amorphous SiO2 with 4.1 OH per nm², reaction O-[C5H13O2Si]* + HfCl4 → O-HfCl3* + [C5H13O2Si]Cl at a full inhibitor layer of trimethoxy(propyl)silane (bound by Si(nPr)(OMe)3 + H* → SiC5H13O2* + CH4O; 2.8 per nm²), less one molecule per cell,, 1.45 nm² cell, gas at 10 Pa | transition-state theory on HSE06-D3(BJ)//r²SCAN+rVV10 (remark: not checked against measurements; an unconfirmed saddle; one patch of a glass that a learned potential made; the separated products may be too high; the slab has a lower form; with estimated vibrations) | log10 of the site-normalized net reaction rate in s⁻¹ at 150 °C, with competing channels neglected -14.1 | log10 of the site-normalized net reaction rate in s⁻¹ at 250 °C, with competing channels neglected -9.4 | log10 of the site-normalized net reaction rate in s⁻¹ at 350 °C, with competing channels neglected -7.8